Computed values

Within DFT-r2SCAN, an O atom (bonded to 3 In; 3.03 Å from the defect) at interstitial H (charge +1; as a hydroxyl; nearest metals In at 2.5 Å, Ga at 2.5 Å, Zn at 2.5 Å, In at 2.5 Å and In at 3.0 Å) in amorphous form of InGaZnO4 (remark: not checked against measurements; a learned potential made the glass; without the cell's charged background, about 0.2 eV higher per unit of positive charge; with the core hole its sign may differ) is found to have an initial-state chemical shift of the O 1s binding energy from its mean in the defect-free film of -0.53 eV and a defect-induced initial-state shift in the O 1s binding energy of the same atom of 0.18 eV.